Calculations on a CaTiO3–CaHfO3 perovskite superlattice with (111) orientation (3/1 cation-layer stacking, stress-free) with DFT-PBEsol (remark: not checked against measurements) yield an energy with respect to 0.75 CaTiO3 + 0.25 CaHfO3 in their perovskite phases of 47.2 meV per formula unit.